First-principles data

According to PBE+D3(BJ), an atomically thin sheet of HfSSe (C2/m) (3-layer slab) has a cleavage energy of 0.4 J/m². According to PBE+D3(BJ), an atomically thin sheet of magnesium tin oxide MgSn$_{3}$O$_{4}$ (Pmm2) (1-layer) has a cleavage energy of 0.4 J/m². According to r²SCAN+D3(BJ), an atomically thin sheet of GeSSe (P3m1) (3-layer slab) has a cleavage energy of 0.3 J/m². At the optB88-vdW level, an atomically thin sheet of niobium tungsten sulfide NbWS$_{4}$ (Cm) (2-layer slab) shows a cleavage energy of 0.5 J/m². At the rev-vdW-DF2 level, an atomically thin sheet of hafnium platinum sulfide HfPtS$_{4}$ (C2/m) (1-layer) shows a cleavage energy of 0.4 J/m². At the PBE+D3 level, an atomically thin sheet of BiSbSeTe$_{2}$ (R3m) (2-layer slab) shows a cleavage energy of 0.5 J/m². At the PBE+D3(BJ) level, a sheet of ε-InSe (P-6m2) (3 layers) shows a cleavage energy of 0.3 J/m². According to PBE+D3(BJ), an atomically thin sheet of niobium sulfide NbS$_{2}$ (P6$_{3}$/mmc) (4-layer slab) has a cleavage energy of 0.6 J/m².